- Tl2MoO4 (C2): r2SCAN highest polar longitudinal frequency 903 cm-1
- CaNb2O3(PO4)2 (C2/c): r2SCAN highest polar longitudinal frequency 1196 cm-1
- BeAs2 (C2/c): r2SCAN highest polar longitudinal frequency 599 cm-1
- PbFe3(P2O7)2 (P2_1/c): r2SCAN+U and HSE06 highest polar longitudinal frequency 1218 cm-1
- Ba4SnAs4 (P4_2/nmc): r2SCAN and r2SCAN+rVV10 highest polar longitudinal frequency 224 cm-1
- Cu2MgSiSe2S2 (Fmm2): r2SCAN highest polar longitudinal frequency 494 cm-1
- La2NiGeO6 (P2_1/c): r2SCAN+U and HSE06 highest polar longitudinal frequency 676 cm-1
- K2HgSnSe4 (I-42m): r2SCAN and r2SCAN+rVV10 highest polar longitudinal frequency 253 cm-1
- NiTi3Sn2(PO4)6 (R3): r2SCAN+U and HSE06 highest polar longitudinal frequency 1258 cm-1
- double perovskite LiLa2RuO6: r2SCAN and HSE06 highest polar longitudinal frequency 689 cm-1
- LiScSi2O6 (C2/c): r2SCAN highest polar longitudinal frequency 1166 cm-1
- arupite (Ni3(PO4)2·8H2O): r2SCAN+U+rVV10 and HSE06 highest polar longitudinal frequency 3528 cm-1